Computed values

In2Te2Se (space group Cc) by r2SCAN+rVV10 and r2SCAN (remark: signs depend on the cell's orientation) → piezoelectric constant e<sub>31</sub> -0.11 C/m², piezoelectric constant e<sub>32</sub> -0.15 C/m², piezoelectric constant e<sub>33</sub> 0.07 C/m², piezoelectric constant e<sub>35</sub> -0.03 C/m²
Ag<sub>2</sub>S<sub>3</sub>SeSiSr (space group P1) by r²SCAN (remark: signs depend on the cell's orientation) → piezoelectric constant e<sub>31</sub> 0.02 C/m², piezoelectric constant e<sub>32</sub> -0.29 C/m², piezoelectric constant e<sub>33</sub> -0.05 C/m², piezoelectric constant e<sub>34</sub> -0.19 C/m², piezoelectric constant e<sub>35</sub> 0.05 C/m², piezoelectric constant e<sub>36</sub> -0.03 C/m²
SrCa2(TeO3)3 (space group P21) by r²SCAN (remark: signs depend on the cell's orientation) → piezoelectric constant e<sub>14</sub> 0.06 C/m², piezoelectric constant e<sub>16</sub> -0.09 C/m², piezoelectric constant e<sub>21</sub> -0.13 C/m², piezoelectric constant e<sub>22</sub> 0.14 C/m², piezoelectric constant e<sub>23</sub> -0.05 C/m², piezoelectric constant e<sub>25</sub> 0.06 C/m²
Al<sub>2</sub>SSi (space group I-42d) by r²SCAN (remark: signs depend on the cell's orientation) → piezoelectric constant e<sub>14</sub> 0.18 C/m², piezoelectric constant e<sub>36</sub> 0.12 C/m²
Y4Al4O11 (space group P1) by r²SCAN (remark: signs depend on the cell's orientation) → piezoelectric constant e<sub>11</sub> -0.20 C/m², piezoelectric constant e<sub>12</sub> 0.30 C/m², piezoelectric constant e<sub>13</sub> 0.01 C/m², piezoelectric constant e<sub>14</sub> -0.21 C/m², piezoelectric constant e<sub>15</sub> 0.19 C/m², piezoelectric constant e<sub>16</sub> -0.03 C/m²
LiVP2O7 (space group P21) by r2SCAN+U and HSE06 (remark: signs depend on the cell's orientation) → piezoelectric constant e<sub>34</sub> 0.22 C/m², piezoelectric constant e<sub>36</sub> -0.04 C/m²
barium aluminate (BaAl<sub>2</sub>O<sub>4</sub>) (space group Ama2) by r²SCAN (remark: signs depend on the cell's orientation) → piezoelectric constant e<sub>15</sub> -0.27 C/m², piezoelectric constant e<sub>24</sub> -0.01 C/m², piezoelectric constant e<sub>31</sub> 0.72 C/m², piezoelectric constant e<sub>32</sub> 0.05 C/m², piezoelectric constant e<sub>33</sub> -0.63 C/m²
In7AlSb8 (space group F-43m) by r2SCAN+rVV10 and r2SCAN (remark: signs depend on the cell's orientation) → piezoelectric constant e<sub>14</sub> 0.13 C/m²
LaNb<sub>3</sub>O<sub>9</sub> (space group C2) by r²SCAN (remark: signs depend on the cell's orientation) → piezoelectric constant e<sub>14</sub> 1.98 C/m², piezoelectric constant e<sub>16</sub> 7.96 C/m², piezoelectric constant e<sub>21</sub> 0.26 C/m², piezoelectric constant e<sub>22</sub> 5.66 C/m², piezoelectric constant e<sub>23</sub> 3.69 C/m², piezoelectric constant e<sub>25</sub> 1.47 C/m²
ZrSnSi2O7 (space group C2) by r²SCAN (remark: signs depend on the cell's orientation) → piezoelectric constant e<sub>34</sub> 0.12 C/m², piezoelectric constant e<sub>36</sub> -0.27 C/m²
Zn5TeSe4 (space group R3m) by r²SCAN (remark: signs depend on the cell's orientation) → piezoelectric constant e<sub>15</sub> 0.02 C/m², piezoelectric constant e<sub>22</sub> 0.04 C/m², piezoelectric constant e<sub>31</sub> 0.04 C/m², piezoelectric constant e<sub>33</sub> 0.00 C/m²
stillwellite-type BGeO<sub>5</sub>Pr (space group P3<sub>1</sub>) by r²SCAN (remark: signs depend on the cell's orientation) → piezoelectric constant e<sub>11</sub> 0.27 C/m², piezoelectric constant e<sub>14</sub> 0.12 C/m², piezoelectric constant e<sub>15</sub> -0.02 C/m², piezoelectric constant e<sub>22</sub> 0.03 C/m², piezoelectric constant e<sub>31</sub> 0.14 C/m², piezoelectric constant e<sub>33</sub> -0.05 C/m²
ordered Hg<sub>0.5</sub>Cd<sub>0.5</sub>Te (space group I-42d) by r2SCAN+rVV10 and r2SCAN (remark: signs depend on the cell's orientation) → piezoelectric constant e<sub>14</sub> 0.08 C/m², piezoelectric constant e<sub>36</sub> 0.08 C/m²
Gd<sub>4</sub>O<sub>12</sub>Zr<sub>3</sub> (space group P1) by r2SCAN and HSE06 (remark: signs depend on the cell's orientation) → piezoelectric constant e<sub>21</sub> 0.13 C/m², piezoelectric constant e<sub>22</sub> 0.45 C/m², piezoelectric constant e<sub>23</sub> 0.83 C/m², piezoelectric constant e<sub>24</sub> -0.35 C/m², piezoelectric constant e<sub>25</sub> -0.28 C/m², piezoelectric constant e<sub>26</sub> -0.25 C/m²
Ni<sub>2</sub>O<sub>6</sub>SnZr (space group R3) by r2SCAN+U and HSE06 (remark: signs depend on the cell's orientation) → piezoelectric constant e<sub>11</sub> -0.14 C/m², piezoelectric constant e<sub>14</sub> -0.08 C/m², piezoelectric constant e<sub>15</sub> 0.52 C/m², piezoelectric constant e<sub>22</sub> 0.33 C/m², piezoelectric constant e<sub>31</sub> -0.12 C/m², piezoelectric constant e<sub>33</sub> -0.68 C/m²
Ir<sub>2</sub>Sb<sub>2</sub>ScTa (space group Pmn2<sub>1</sub>) by r²SCAN (remark: signs depend on the cell's orientation) → piezoelectric constant e<sub>15</sub> 0.32 C/m², piezoelectric constant e<sub>24</sub> -0.31 C/m², piezoelectric constant e<sub>31</sub> 0.37 C/m², piezoelectric constant e<sub>32</sub> -0.27 C/m², piezoelectric constant e<sub>33</sub> 0.08 C/m²